Ca$_3$NdMn$_4$O$_{12}$ in Pm by r²SCAN (remark: 44% if the elements aren't told apart) => area fraction of the dominant facet family in the Wulff shape 24 %
Y3MgIn2 in Cmmm by r²SCAN+rVV10 (remark: 62% if the elements aren't told apart) => area fraction of the dominant facet family in the Wulff shape 36 %
HgCd$_5$O$_6$ in C2/m by r²SCAN (remark: 94% if the elements aren't told apart) => area fraction of the dominant facet family in the Wulff shape 64 %
Mn$_3$Pd$_5$Sn$_2$ in R$\bar{3}$m by r²SCAN (remark: 89% if the elements aren't told apart) => area fraction of the dominant facet family in the Wulff shape 45 %
PbY$_5$Te$_4$ in I4/m by r²SCAN+rVV10 (remark: 95% if the elements aren't told apart) => area fraction of the dominant facet family in the Wulff shape 61 %
FeCo$_5$Ga$_4$ in P4/mmm by r²SCAN (remark: 87% if the elements aren't told apart) => area fraction of the dominant facet family in the Wulff shape 52 %
ordered Mg$_{0.2}$Hg$_{0.8}$Se in I$\bar{4}$m2 by r²SCAN+rVV10 (remark: 71% if the elements aren't told apart) => area fraction of the dominant facet family in the Wulff shape 38 %
TiMo$_5$ in C2/m by r²SCAN (remark: 57% if the elements aren't told apart) => area fraction of the dominant facet family in the Wulff shape 20 %
HfTa$_4$Mo$_5$ in P4/mmm by r²SCAN (remark: 55% if the elements aren't told apart) => area fraction of the dominant facet family in the Wulff shape 35 %
CrMnSb$_2$ in P$\bar{3}$m1 by r²SCAN (remark: 34% if the elements aren't told apart) => area fraction of the dominant facet family in the Wulff shape 26 %
Fe$_6$CoSi in P4/mmm by r²SCAN+rVV10 (remark: 36% if the elements aren't told apart) => area fraction of the dominant facet family in the Wulff shape 20 %
Mn$_5$Co$_3$ in Cmmm by r²SCAN (remark: 47% if the elements aren't told apart) => area fraction of the dominant facet family in the Wulff shape 30 %
HfTaMn in Imma by r²SCAN (remark: 43% if the elements aren't told apart) => area fraction of the dominant facet family in the Wulff shape 22 %
RhCu4 in R-3m by r²SCAN (remark: 59% if the elements aren't told apart) => area fraction of the dominant facet family in the Wulff shape 42 %
VNi$_4$Ge in C2/m by r²SCAN (remark: 72% if the elements aren't told apart) => area fraction of the dominant facet family in the Wulff shape 32 %
Mn$_2$Fe$_3$Ga$_3$ in C2/m by r²SCAN (remark: 57% if the elements aren't told apart) => area fraction of the dominant facet family in the Wulff shape 31 %